{"formula": "MgTa2O6", "sg": "P42/mnm", "case": "(100) surface, 4.7 Å film", "xc": "MACE-MPA-0 (machine-learned potential)", "surface energy [J/m2]": 0.96}
{"formula": "rock salt KI (001)", "case": "slab thickness = 14.0 Å", "xc": "DFT-PBE", "surface energy [J/m2]": 0.08, "expt.": "surface energy 0.139 J/m² ((001) face, extrapolated to 0 K, cleavage or contact angle)"}
{"formula": "PtNiGeSi (100)", "sg": "No. 31", "case": "slab thickness = 10.7 Å", "xc": "DFT-r2SCAN", "surface energy [J/m2]": 1.58}
{"formula": "antifluorite Mg₂Ge (111)", "sg": "No. 225", "case": "slab thickness = 7.4 Å", "xc": "PW91", "remark": "doubtful: it includes the strain energy of another functional's geometry", "surface energy [J/m2]": 0.57}
{"formula": "L12 Ag₃Au (111)", "sg": "No. 221", "case": "slab thickness = 7.0 Å", "xc": "EAM (force field)", "surface energy [J/m2]": 0.94}
{"formula": "vacancy-ordered double perovskite Cs₂TiCl₆ (111)", "case": "slab thickness = 5.9 Å", "xc": "DFT-PBEsol", "surface energy [J/m2]": 0.07}
{"formula": "Na₂ThF₆ (101̄0)", "sg": "No. 189", "case": "slab thickness = 5.2 Å", "xc": "r²SCAN+D4", "remark": "doubtful: it includes the strain energy of another functional's geometry", "surface energy [J/m2]": 0.42}
{"formula": "Cr₂SbTe (112̄0)", "sg": "No. 187", "case": "slab thickness = 8.0 Å", "xc": "PET-OMat-S (machine-learned potential)", "surface energy [J/m2]": 0.63}
{"formula": "NiCo₂Si₆ (100)", "sg": "No. 71", "case": "slab thickness = 7.5 Å", "xc": "DFT-PBEsol", "surface energy [J/m2]": 1.88}
{"formula": "FeCoB (110)", "sg": "No. 69", "case": "slab thickness = 5.3 Å", "xc": "DFT-r2SCAN", "remark": "doubtful: it includes the strain energy of another functional's geometry", "surface energy [J/m2]": 2.66}
{"formula": "GaN (101̄0)", "case": "slab thickness = 11.2 Å", "xc": "DFT-PBEsol", "remark": "doubtful: it includes the strain energy of another functional's geometry", "surface energy [J/m2]": 1.86}
{"formula": "Pt2AgCu3", "sg": "Amm2", "case": "(010) surface, 5.5 Å film", "xc": "DFT-PBEsol", "surface energy [J/m2]": 1.82}
{"formula": "rutile (TiO₂)", "case": "(100) slab, slab thickness = 11.5 Å", "xc": "MACE-MPA-0+D3(BJ) (machine-learned potential)", "surface energy [J/m2]": 1.05, "expt.": "TiO2 (rutile, P42/mnm): mean surface energy 2.2 J/m² (surface enthalpy)"}
{"formula": "TiNbAl₄ (010)", "sg": "No. 38", "case": "slab thickness = 7.8 Å", "xc": "revPBE", "remark": "doubtful: it includes the strain energy of another functional's geometry", "surface energy [J/m2]": 1.91}
{"formula": "Pb₃Se₂Te (010)", "sg": "No. 15", "case": "slab thickness = 19.8 Å", "xc": "rev-vdW-DF2", "remark": "doubtful: it includes the strain energy of another functional's geometry", "surface energy [J/m2]": 0.49}
{"formula": "rock-salt ZrN", "sg": "Fm-3m", "case": "(110) surface, 9.7 Å film", "xc": "PW91", "remark": "doubtful: it includes the strain energy of another functional's geometry", "surface energy [J/m2]": 2.55}
{"formula": "CoPtPdNi (110)", "sg": "No. 99", "case": "slab thickness = 3.8 Å", "xc": "EAM (force field)", "surface energy [J/m2]": 2.19}
{"formula": "ilmenite CdTiO₃ (101̄1)", "case": "slab thickness = 17.4 Å", "xc": "DFT-PBEsol", "surface energy [J/m2]": 1.08}
{"formula": "KSnAs (101̄0)", "sg": "No. 186", "case": "slab thickness = 14.2 Å", "xc": "DFT-PBEsol", "remark": "doubtful: the cells may differ in a second way, such as a distortion that only some of them made, so their differences needn't come from the stated change", "surface energy [J/m2]": 0.62}
{"formula": "Zr2Au", "sg": "I4/mmm", "case": "(100) surface, 8.3 Å film", "xc": "rev-vdW-DF2", "remark": "doubtful: it includes the strain energy of another functional's geometry", "surface energy [J/m2]": 1.98}
{"formula": "Ir₂Pd (100)", "sg": "No. 139", "case": "slab thickness = 4.1 Å", "xc": "DFT-PBE", "surface energy [J/m2]": 2.43}
{"formula": "LaOF (110)", "sg": "No. 216", "case": "slab thickness = 4.1 Å", "xc": "DFT (LDA)", "remark": "doubtful: it includes the strain energy of another functional's geometry", "surface energy [J/m2]": 0.83}
{"formula": "Hf₂ZrC₃ (101̄0)", "sg": "No. 164", "case": "slab thickness = 5.7 Å", "xc": "DFT-PBE", "surface energy [J/m2]": 3.76}
{"formula": "W₃Ag₂ (010)", "sg": "No. 69", "case": "slab thickness = 4.4 Å", "xc": "AM05", "remark": "doubtful: it includes the strain energy of another functional's geometry", "surface energy [J/m2]": 2.31}